Simulation summary

Calculations on the etch step (*Si)SiH3 + *Ge-H → *Si + *Ge + SiH4(g) (SiH4 leaving, with a neighbour's H; once the site has reacted with 2 H2) on Si0.5Ge0.5(100)-2×1 with one H saturating the dangling bond of each dimer atom (initial-state bond distances at the Si site: 1.48, 1.48 and 1.49 Å to H, 2.35 Å to another Si, with the 2.35 Å bond breaking, surface cell of 1.22 nm²) with transition-state theory on HSE06-D3(BJ)//r²SCAN+rVV10 (remark: r2SCAN+rVV10 missed its lab check on barriers; one random arrangement of the alloy) yield a log10(k/s⁻¹) for barrier crossing at 25 °C of -14.4, a log10(k/s⁻¹) for barrier crossing at 250 °C of -2.0 and a log10(k/s⁻¹) for barrier crossing at 600 °C of 4.7. Calculations on the etch step (*Si)SiI3 → *SiI + SiI2(g) (SiI2 leaving) on slab of Si(111) whose top-layer atoms are each capped with one H (lateral cell size: 1.15 nm²) with transition-state theory on HSE06-D3(BJ)//r²SCAN+rVV10 (remark: r2SCAN+rVV10 missed its lab check on barriers) yield a log10(k/s⁻¹) for barrier crossing at 25 °C of -12.5, a log10(k/s⁻¹) for barrier crossing at 250 °C of -1.6 and a log10(k/s⁻¹) for barrier crossing at 600 °C of 4.3. Calculations on the reaction In-O-H* + HfCl4 → In-O-HfCl3* + HCl (next cycle's ligand exchange; following O-H* + InMe3 → O-InMe2* + CH4 and then O-InMe2* + H2O → O-InMe(OH)* + CH4 and then O-InMe(OH)* + H2O → O-In(OH)2* + CH4; the grafted In is bonded to one O and one OH of the surface) on α-cristobalite SiO2(101) with single silanols (one OH per surface Si) at 4.9 per nm² (1.63 nm² simulation cell) with transition-state theory on r²SCAN+rVV10 (remark: this method missed its lab check on barriers; the products lie above the transition state) yield a log10 of the surface reaction rate constant in s⁻¹, starting from the adsorbed state, at 100 °C of -2.8, a log10 of the surface reaction rate constant in s⁻¹, starting from the adsorbed state, at 200 °C of 0.7, a log10 of the surface reaction rate constant in s⁻¹, starting from the adsorbed state, at 300 °C of 3.0 and a log10 of the surface reaction rate constant in s⁻¹, starting from the adsorbed state, at 400 °C of 4.6.